r²SCAN on r²SCAN+rVV10 geometries predicts that a free-standing (110) film of 3 cation layers cut from rutile (P42/mnm) TiO2 (bare) (remark: not checked against measurements) has a surface energy (mean of both faces) of 0.95 J/m2 and a magnitude of the difference between its faces' vacuum levels of 0.00 eV.
PBEsol on r²SCAN+rVV10 geometries gives a free-standing (111) film of 5 cation layers cut from cubic (Fm-3m) HfO2 (bare, held to its symmetry) (remark: not checked against measurements; keeps its phase only while its symmetry is held) a surface energy (mean of both faces) of 1.04 J/m2, an energy relative to the bulk monoclinic (P21/c) phase of 489.6 meV per cation and a magnitude of the difference between its faces' vacuum levels of 0.00 eV.
r²SCAN+rVV10 gives a free-standing ZrO2 slab (parent phase: polar orthorhombic Pca21, orientation: (001), cation layers: 12) (P_s along c, 1 × (F⁻ adsorbed on the + face, F replacing O on the − face) per cell of area 27 Å²) (remark: not checked against measurements) a surface energy (mean of both faces, relative to the crystal and free HF and H2O at 0 K) of 1.20 J/m2, an energy relative to the bulk monoclinic (P21/c) phase and free HF and H2O at 0 K of 201.3 meV per cation, an energy of the crystal that it was cut from relative to the bulk monoclinic (P21/c) phase of 34.8 meV per cation and a vacuum level at the polarization's positive face minus that at its negative face of -0.66 eV.
PBEsol on r²SCAN+rVV10 geometries predicts that a freestanding (101)-oriented tetragonal Hf0.5Zr0.5O2 (P42/nmc) thin film with a thickness of 8 cation layers (cations ordered in alternating Hf and Zr planes, 4 H2O added to each face of the 45 Å² surface cell, Miller indices for a 3.6 × 3.6 × 5.2 Å cell) (remark: the same calculation in r2SCAN+rVV10 missed its lab check) has a surface energy (mean of both faces, relative to the crystal and free H2O at 0 K) of -0.34 J/m2 and an energy change from the bare film (per H2O taken up, negative if favorable) of -1.095 eV.